Simulation summary

[GGA-PBE] wurtzite magnesia in P63mc, hexagonal, (10-10) facet, 8.6 Å thick film: surface energy per unit area = 1.29 J/m²; vs experiment: MgO (Fm-3m): mean surface energy = 1 J/m² (298 K, in vacuum or inert gas)